FeCr2Se4 (C2/m), (100) surface, ending in half a plane of Fe over Se by r2SCAN -> tensile surface stress averaged over directions -0.3 N/m
BaHfO8P2 (C2/m, no. 12), O_i defect by r²SCAN with HSE06 band edges (remark: further charges may be stable) -> unpaired electrons (charge +2) 0.00, unpaired electrons (charge +1) 1, unpaired electrons (charge 0) 0.00, unpaired electrons (charge -2) 0.00
MgSe3Zn2 (Cc, no. 9), Zn_i defect by HSE06 (remark: further charges may be stable) -> transition level above valence band (+2/0) 2.18 eV, transition level below conduction band (+2/0) 0.60 eV
La3Ga5SnO14 (P321), (10-10) surface, ending in Ga over O, from the bulk band edges by HSE06 -> ionization potential 8.8 eV
AlBa2NbO6 (Fm-3m, no. 225), Mn_Nb defect by r²SCAN with HSE06 band edges -> transition level below conduction band (+2/+1) 3.98 eV, transition level above valence band (-2/-3) 3.49 eV, transition level below conduction band (-2/-3) 1.00 eV
1T-S2Zr (P-3m1, no. 164), Nb_Zr defect by r²SCAN+rVV10 with HSE06 band edges -> zero phonon line (hole capture at charge 0) 1.01 eV, relaxation energy (hole capture at charge 0) 0.28 eV, mean phonon energy (hole capture at charge 0) 35 meV, lower bound on the Huang Rhys factor (hole capture at charge 0) 7.8, classical barrier to nonradiative capture (hole capture at charge 0) 0.48 eV, emission peak if radiative (hole capture at charge 0) 0.73 eV
(331)-oriented Cu6MgO8 surface (Fm-3m, no. 225), 2 O termination above Cu3MgO2 and, on the other side, O termination above 3 Cu by r2SCAN -> mean surface energy 1.01 J/m², mean tensile surface stress averaged over directions 1.0 N/m
(10-10)-oriented Ga3Ti5 surface (P6_3/mcm, no. 193), Ti termination above Ti and Ga by r2SCAN -> work function 3.6 eV